DFT results

W2VSe4Te2 [P3m1], -3% biaxial strain in the (0001) plane; DFT-PBEsol; total magnetic moment per atom: 0.1 μB per atom
WMoRb2Cl12 [R-3m], +1.5% equibiaxial strain in (0001); DFT-r2SCAN; total magnetic moment per atom: 0.1 μB per atom
FePS4 [C2/m]; r²SCAN+rVV10; total magnetic moment per atom: 0.2 μB per atom
Cr5CuSe8 [F-43m], under biaxial strain of +2.4% in the (001) plane, other dimensions fixed; DFT-PBEsol; total magnetic moment per atom: 1.1 μB per atom
Fe2O [P-3m1]; DFT-PBEsol; total magnetic moment per atom: 2.2 μB per atom
PbNiC2O6 [R-3m]; M05-2X; total magnetic moment per atom: 0.2 μB per atom
AlRhCo [P3m1]; DFT (LDA); total magnetic moment per atom: 0.5 μB per atom
Co5Lu [P6/mmm]; DFT-PBEsol; total magnetic moment per atom: 1.2 μB per atom
Co3PtAl2 [Cm]; HISS; total magnetic moment per atom: 0.9 μB per atom
Al2GaCr [I4/mmm]; DFT (LDA); total magnetic moment per atom: 0.0 μB per atom
CrLiRb2I6 [P-3m1], under biaxial strain of -2.25% in the (0001) plane, other dimensions fixed; MS0; total magnetic moment per atom: 0.3 μB per atom
Co3Ni3RuTi [Amm2]; DFT-PBEsol; total magnetic moment per atom: 0.7 μB per atom
NiCo2Si2 [P3m1]; BEEF-vdW; total magnetic moment per atom: 0.3 μB per atom
Mn2PbCl6 [P-31m], -1% uniaxial deformation along [0001]; DFT-PBEsol; total magnetic moment per atom: 1.1 μB per atom
Co2PtFe2Mn [Cmmm]; GAM (remark: doubtful: the cells may differ in a second way, such as a distortion that only some of them made, so their differences needn't come from the stated change); total magnetic moment per atom: 2.3 μB per atom
VTa2O6 [P42/mnm], +1% equibiaxial strain in (100); DFT-r2SCAN (remark: not the ground state); total magnetic moment per atom: 0.3 μB per atom